DFT results

compound, symmetry, case, experimental value, functional, remark, result
full-Heusler Co₂MnSi, -, -, a = 5.645 Å (Heusler), PBE, -, density 7.486 g/cm³; mean distance to the nearest neighbour 2.437 Å; lattice constant a 5.628 Å; mean distance from the Mn site to its 8 nearest neighbours 2.437 Å
BaIn₄Si₃, P4/mmm, -, -, PBE, -, density 5.352 g/cm³; mean distance to the nearest neighbour 2.872 Å; lattice constant a 4.766 Å; lattice constant c 9.298 Å; mean distance from the In site to its 11 nearest neighbours 3.296 Å
MnIr₃, P6₃/mmc, -, -, PBEsol, not the ground state, density 19.61 g/cm³; mean distance to the nearest neighbour 2.630 Å; lattice constant a 5.371 Å; lattice constant c 4.281 Å; mean distance from the Ir site to its 12 nearest neighbours 2.666 Å
ordered W₀.₅Mo₀.₅Se₃, P4/mmm, -, -, r2SCAN, -, density 5.260 g/cm³; mean distance to the nearest neighbour 2.454 Å; lattice constant a 4.916 Å; lattice constant c 9.845 Å; mean distance from the Se site to its 2 nearest neighbours 2.459 Å
Ge₂Sc₂Te₅, Cm, -, -, PBE, -, density 5.461 g/cm³; mean distance to the nearest neighbour 2.843 Å; lattice constant a 13.30 Å; lattice constant b 5.952 Å; lattice constant c 9.418 Å; β of the conventional cell 134.6 °
WMo3Te8, P-6m2, -, -, rev-vdW-DF2, -, density 8.130 g/cm³; mean distance to the nearest neighbour 2.733 Å; lattice constant a 3.535 Å; lattice constant c 28.17 Å; mean distance from the Te site to its 3 nearest neighbours 2.733 Å
BaCuNiSb₂, I4̄m2, -, -, PBE, -, density 7.009 g/cm³; mean distance to the nearest neighbour 2.812 Å; lattice constant a 4.601 Å; lattice constant c 11.26 Å; mean distance from the Sb site to its 4 nearest neighbours 2.610 Å
hollandite-type MnO₂, -, ferromagnetic (001) sheets with alternating magnetization, "MnO2 (α, I4/m): density 4.21 g/cm³", r2SCAN, -, density 4.295 g/cm³; mean distance to the nearest neighbour 1.881 Å
InGaAlN3, P3m1, -, -, PBEsol, -, density 5.665 g/cm³; mean distance to the nearest neighbour 1.949 Å; lattice constant a 3.259 Å; lattice constant c 8.082 Å; mean distance from the N site to its 4 nearest neighbours 2.007 Å
Pb₂MnZnO₄, P4/mmm, -, -, PBE, not the ground state, density 7.922 g/cm³; mean distance to the nearest neighbour 2.096 Å; lattice constant a 3.889 Å; lattice constant c 8.299 Å; mean distance from the Zn site to its 2 nearest neighbours 1.852 Å
ω-Hf, -, -, "Hf (hcp, P63/mmc): density 13.31 g/cm³", PBE, -, density 13.34 g/cm³; mean distance to the nearest neighbour 2.951 Å; lattice constant a 4.983 Å; lattice constant c 3.101 Å; shortest distance from Hf to another atom 2.877 Å
CaMg₁₄W, P6̄m2, -, -, PBEsol, -, density 2.635 g/cm³; mean distance to the nearest neighbour 3.007 Å; lattice constant a 6.353 Å; lattice constant c 10.17 Å; mean distance from the W site to its 12 nearest neighbours 3.059 Å